{"compound": "tetragonal LaRuIrGa₂ (100)", "space_group": "I4̄m2", "system": "8.7 Å thick film", "method": "OFR2", "work function [eV]": 4.1}
{"compound": "HfRhNiSn", "space_group": "F-43m", "system": "(110) surface, 9.0 Å film", "method": "DFT-LDA", "work function [eV]": 4.4}
{"compound": "Zr6MoAg", "space_group": "C2/m", "system": "(100) surface, 9.3 Å film", "method": "r2SCAN+SOC", "work function [eV]": 3.9}
{"compound": "tetragonal MgZr₂Pt (110)", "space_group": "P4mm", "system": "4.7 Å thick film", "method": "DFT (PBEsol)", "work function [eV]": 3.8}